{"formula": "rhombohedral Cu2Zn3O5", "sg": "#160", "xc": "DFT (PBE)", "DOS within ~0.2 eV of E_F [states/eV per atom]": 0.564, "spin polarization P close to the Fermi level [%]": -12.75, "largest single-site spin moment (m_max) [μB]": 0.202}
{"formula": "monoclinic Mg2ZnPb2", "sg": "#13", "xc": "rev-vdW-DF2", "DOS within ~0.2 eV of E_F [states/eV per atom]": 0.420}